{"formula": "antipolar o-HfO2 (Pbca) with 12.5% of cation sites occupied by La and 6.25% by Mo", "case": "0 GPa, Hf26La4Mo2O64 quasirandom supercell, single configuration", "xc": "r²SCAN", "remark": "not checked against measurements", "smallest of the three pseudocubic lattice parameters [Å]": 5.098, "middle pseudocubic lattice parameter [Å]": 5.140, "largest of the three pseudocubic cell lengths [Å]": 5.298}